compound & space group & system & functional & remark & result \\
\hline
MoP & P-6m2 & interstitial Ir & r2SCAN meta-GGA & - & Bader charge of Ir -1.19 e; magnetic moment of Ir 0 μB; relaxation volume 23.2 Å³; shortest Ir-P distance 2.14 Å; shortest Ir-Mo distance 2.63 Å \\
Ti-site Co at the (113) twin boundary in the C54 phase of TiSi2 & - & substituting on the most compressed Ti site, one solute atom per 0.72 nm², with a the shortest axis and c the longest & r2SCAN meta-GGA & not checked against measurements & segregation energy from a substitutional site in bulk TiSi2 (negative if bound) -0.05 eV \\